CaZn2In [Fm-3m] | r2SCAN | ratio of absorption cross-section to particle volume for a small sphere suspended in water at wavelengths of 400 to 700 nm 15 μm²/μm³ | ratio of absorption cross-section to particle volume for a small sphere suspended in water at wavelengths of 700 to 1350 nm 3.3 μm²/μm³
La5RhGa2 [Pbam, orthorhombic] | r2SCAN | ratio of absorption cross-section to particle volume for a small sphere suspended in water at wavelengths of 400 to 700 nm 19 μm²/μm³ | ratio of absorption cross-section to particle volume for a small sphere suspended in water at wavelengths of 700 to 1350 nm 5.3 μm²/μm³